Simulation summary

* Si(100) 2×1 with both atoms of every dimer bearing one Br, etch step (*Si)2(*SiBr)SiBr + Br(g) → (*Si)(*SiBr)SiBr2 + *Si• (Br• breaking the Si-Si back bond), 1.18 nm² cell: r²SCAN+rVV10 (remark: without the halogen atom's spin-orbit coupling) zero-point correction to the adsorption energy before reaction 0.01 eV
* H-precovered 4H-SiC(000-1) surface with bilayer steps, bare only where the reaction needs open sites, reaction AlCl3(g) → AlCl2* + Cl* (dissociative adsorption; AlCl2 goes to the C atom and Cl to the Si atom) at an atom of a step's edge and the lower terrace's nearest (bare Si and bare C), 2.62 nm² cell: r²SCAN+rVV10 zero-point correction to the adsorption energy before reaction 0.06 eV
* α-cristobalite SiO2(101) surface with a single-silanol density of 4.9 nm⁻², reaction O-AlCl2* + NH3 → O-AlCl(NH2)* + HCl (co-reactant's ligand exchange; following O-H* + AlCl3 → O-AlCl2* + HCl; the grafted Al is bonded to one O and one OH of the surface), 1.63 nm² cell: r²SCAN+rVV10 zero-point correction to the adsorption energy before reaction 0.13 eV, zero-point correction to the reaction energy (from the separated reactants to the separated products) -0.09 eV
* Cl-covered Ge(111), reaction Si2H6(g) + Cl* → SiH3* + SiH3Cl(g) (exchange with a surface group; the two bonds swap partners) at a surface Ge atom, 1.25 nm² cell: r²SCAN+rVV10 zero-point correction to the adsorption energy before reaction 0.01 eV, zero-point correction to the reaction energy (from the separated reactants to the separated products) 0.04 eV
* hydroxylated α-Al2O3(0001), with 15.3 bridging OH per nm², reaction O-H* + Ru(EtCp)(dmpd) → O-Ru(EtCp)* + Hdmpd (first ligand exchange; dmpd = 2,4-dimethylpentadienyl), 1.37 nm² cell: r²SCAN+rVV10 zero-point correction to the adsorption energy before reaction 0.01 eV, zero-point correction to the reaction energy (from the separated reactants to the separated products) -0.04 eV
* clean (001)-oriented slab of monoclinic HfO2, etch step Cl2(g) → Cl (on 1 Hf and 1 O) + Cl (on 2 Hf) (Cl2 breaking its Cl-Cl bond), 1.06 nm² cell: r²SCAN+rVV10 (remark: the surface is metastable, as it has a lower form) zero-point correction to the adsorption energy before reaction 0.03 eV, zero-point correction to the reaction energy (from the separated reactants to the product) 0.03 eV